Calculated properties

At the MS-PBEl level, tetragonal Y2MgSiO6 (No. 87) shows an electron effective mass of 0.67 electron masses. At the DFT-PBEsol level, rhombohedral KB2NbO6 (No. 148) (remark: doubtful) shows an electron effective mass of 1.13 electron masses. At the BEEF-vdW level, monoclinic GaBrI2 (No. 8) (remark: doubtful) shows an electron effective mass of 0.51 electron masses. According to DFT-r2SCAN, K2O (Pnma) has an electron effective mass of 0.40 electron masses. At the PBEsol+D3(BJ) level, cubic Na2TeBr6 (No. 225) shows an electron effective mass of 0.26 electron masses. At the DFT-r2SCAN level, monoclinic ordered Sn0.25Ge0.75Se2 (No. 5) shows an electron effective mass of 0.36 electron masses. At the DFT-PBEsol level, trigonal Sc3Ba3Ge2SbO14 (No. 150) shows an electron effective mass of 0.68 electron masses. At the DFT-PBEsol level, cubic Rb2KP (No. 225) shows an electron effective mass of 0.14 electron masses. At the DFT-PBEsol level, tetragonal V2YLaO8 (No. 119) shows an electron effective mass of 1.14 electron masses. At the r²SCAN+rVV10 level, rhombohedral Ga2CaP2O7 (No. 155) (remark: doubtful) shows an electron effective mass of 1.11 electron masses. At the mTASK level, trigonal ThNa2As2 (No. 164) shows an electron effective mass of 0.78 electron masses. At the DFT-r2SCAN level, monoclinic ordered BeZn2SeTe0.5S1.5 (No. 8) shows an electron effective mass of 0.21 electron masses.